Ga18In18N36:Sr (4 nm thick) by HSE06 with charge correction, with the valence edge from PBE+U shifted to HSE06 => level above the valence edge 0.8215 eV
BaBeS2 (P21/c) by r2SCAN+rVV10 => density 3.87 g/cm³, energy above competing phases 46 meV/atom, cohesive energy 4.86 eV/atom
IrRuLa2(100) (I4/mmm, tetragonal) by r2SCAN+rVV10 => work function 2.9 eV
HfGeSe (P4/nmm) by r2SCAN+rVV10 => formation energy -1.1 eV per atom